We ran HISS on an arsenic atom occupying a tellurium lattice site in HKRb2Te (space group P4/mmm) (1 in 8) and found that its calculated HOMO-LUMO gap is 1.565 eV, its cell spin magnetic moment is 1 μB and its largest local magnetic moment (spin contribution) is 0.787 μB.
When Ga2BN3 (space group Amm2) is calculated with r²SCAN+rVV10, the hole effective mass (harmonic mean over directions) is 2.886 m0.